Calculated properties

Within PET-OMat-S (machine-learned potential), TiAl5TaFe2 (Cm, #8) is found to have a lowest optical phonon at the zone centre (negative if imaginary) of 67.11 cm⁻¹.

SrPdIrAl5 (Imm2, #44) was studied in DFT (LDA) (remark: doubtful: it includes the strain energy of another functional's geometry), where its energy of formation equals -0.67 eV/atom.

Within DFT (r2SCAN), Ta2W3N5 (Amm2, #38) (+2% biaxial strain in the (001) plane) is found to have a volume of 10.8 Å³/atom.

Within OFR2, LaCo2 (Fd-3m, #227) (spins ferromagnetic) (remark: doubtful: it includes the strain energy of another functional's geometry) is found to have an energy of formation of -0.03 eV/atom.